DFT results

SnSi4C5 (space group #160), biaxially strained by +0.75% in the (10-10) plane by PBE+D3(BJ) => hole effective mass (harmonic mean over directions) 0.581 m₀